* Ir<sub>4</sub>La<sub>3</sub>Zr<sub>7</sub> in C2/m, No. 12: r²SCAN interband ε2 (3 eV) 15, interband ε2 (5 eV) 10